Computed values

When an O atom (bonded to 2 In and 1 Ga; 3.96 Å from the defect) at an O vacancy (charge 0; the missing O was bonded to 1 In and 2 Ga; nearest metals Ga at 1.3 Å, Ga at 1.6 Å, In at 2.2 Å, In at 3.4 Å and Ga at 3.4 Å) in amorphous 1:4:1 indium-gallium-zinc oxide is calculated with r²SCAN (remark: not checked against measurements; a learned potential made the glass; with the core hole its sign may differ), the O 1s binding energy shift without final-state effects, relative to the O average in the defect-free film is -0.94 eV and the defect-induced initial-state shift in the O 1s binding energy of the same atom is -0.01 eV.